First-principles data

Q: What does r2SCAN with spin–orbit coupling give for FeNiRh2 (No. 139)?
A: The MAE density is 0.039 MJ/m³ and the magnetic anisotropy ΔE is 0.0062 meV per magnetic atom.

Q: What does r2SCAN with spin–orbit coupling give for AgCr2S4 (P2/m)?
A: The MAE density is 0.085 MJ/m³, the magnetic anisotropy ΔE is 0.034 meV per magnetic atom, the anisotropy field B_a is 0.46 T, the magnetic hardness parameter κ is 0.71 and the theoretical maximum energy product is 42 kJ/m³.

Task: estimate the r2SCAN with spin–orbit coupling result for Co2N (No. 58).
Answer: MAE density 0.71 MJ/m³ and magnetic anisotropy ΔE 0.061 meV per magnetic atom

Q: What does r2SCAN with spin–orbit coupling give for Y3Co2Pd (No. 123)?
A: The MAE density is -0.13 MJ/m³ and the magnetic anisotropy ΔE is -0.051 meV per magnetic atom.

Task: estimate the r2SCAN with spin–orbit coupling result for ZrCoCuIn (F-43m).
Answer: MAE density -0.052 MJ/m³ and magnetic anisotropy ΔE -0.021 meV per magnetic atom

Task: estimate the r2SCAN with spin–orbit coupling result for Na2LiCrBr6 (No. 146).
Answer: MAE density -0.0098 MJ/m³ and magnetic anisotropy ΔE -0.016 meV per magnetic atom

Q: What does r2SCAN with spin–orbit coupling give for RbCaVBr6 (No. 149)?
A: The MAE density is -0.18 MJ/m³ and the magnetic anisotropy ΔE is -0.37 meV per magnetic atom.

Q: What does r2SCAN with spin–orbit coupling give for Fe4CuZn5 (No. 123)?
A: The MAE density is -0.076 MJ/m³ and the magnetic anisotropy ΔE is -0.015 meV per magnetic atom.

Q: What does r2SCAN with spin–orbit coupling give for YFe2GeSi (No. 107)?
A: The MAE density is -0.62 MJ/m³ and the magnetic anisotropy ΔE is -0.16 meV per magnetic atom.

Q: What does r2SCAN with spin–orbit coupling give for Cr2Ni9Ga (No. 123)?
A: The MAE density is 0.28 MJ/m³, the magnetic anisotropy ΔE is 0.11 meV per magnetic atom, the anisotropy field B_a is 2.2 T, the magnetic hardness parameter κ is 1.90 and the theoretical maximum energy product is 19 kJ/m³.

Task: estimate the r2SCAN with spin–orbit coupling result for HfFe6P4 (No. 187).
Answer: MAE density 0.084 MJ/m³ and magnetic anisotropy ΔE 0.011 meV per magnetic atom

Q: What does r2SCAN with spin–orbit coupling give for RhPd14In (No. 38)?
A: The MAE density is 0.50 MJ/m³, the magnetic anisotropy ΔE is 0.75 meV per magnetic atom, the anisotropy field B_a is 4.9 T, the magnetic hardness parameter κ is 3.07 and the theoretical maximum energy product is 13 kJ/m³.